DFT results

Compound	Space group	Functional	Lowest optical phonon at the zone centre (negative if imaginary) [cm⁻¹]
ZrZnIn	P6_3/mmc	PET-OMAD-S (machine-learned potential)	61.07